{"compound": "ZrAg4", "space_group": "I4/m", "method": "DFT (r2SCAN)", "E_f [eV atom⁻¹]": -0.02}
{"compound": "TiNbCu2Si4", "space_group": "P4mm", "method": "DFT (r2SCAN)", "E_f [eV atom⁻¹]": -0.45}
{"compound": "Sr3Ti5O12", "space_group": "C2/c", "method": "r²SCAN+U", "E_f [eV atom⁻¹]": -3.35}
{"compound": "Rh5SnAs", "space_group": "P4/mmm", "method": "DFT (r2SCAN)", "E_f [eV atom⁻¹]": -0.31}
{"compound": "RbSrPu2I8", "space_group": "P2/m", "method": "r²SCAN+U", "E_f [eV atom⁻¹]": -1.63}
{"compound": "WI6", "space_group": "P-31m", "method": "r²SCAN+rVV10", "E_f [eV atom⁻¹]": -0.09}
{"compound": "UHfSnS6", "space_group": "P-31c", "method": "r²SCAN+rVV10", "E_f [eV atom⁻¹]": -1.23}
{"compound": "BaRu4B4", "space_group": "P42/n", "method": "DFT (r2SCAN)", "E_f [eV atom⁻¹]": -0.29}
{"compound": "Sc3PdGa3Ge2", "space_group": "P-62m", "method": "DFT (r2SCAN)", "E_f [eV atom⁻¹]": -0.77}
{"compound": "ordered CsLi2Sb0.5As0.5", "space_group": "Pmm2", "method": "r²SCAN+rVV10", "E_f [eV atom⁻¹]": -0.70}
{"compound": "LaAsSe", "space_group": "I4/mmm", "method": "r²SCAN+rVV10", "E_f [eV atom⁻¹]": -1.75}
{"compound": "Sc4Ir2Pt", "space_group": "R-3m", "method": "DFT (r2SCAN)", "E_f [eV atom⁻¹]": -1.08}
{"compound": "GdY2Pd3In3", "space_group": "Amm2", "method": "DFT (r2SCAN)", "E_f [eV atom⁻¹]": -0.89}
{"compound": "NbPdGa", "space_group": "I4mm", "method": "DFT (r2SCAN)", "E_f [eV atom⁻¹]": -0.47}
{"compound": "C10H12MnN6O2Se2", "space_group": "P21/c", "method": "r²SCAN+rVV10", "E_f [eV atom⁻¹]": -0.17}
{"compound": "ScNbRh6", "space_group": "P-6m2", "method": "DFT (r2SCAN)", "E_f [eV atom⁻¹]": -0.59}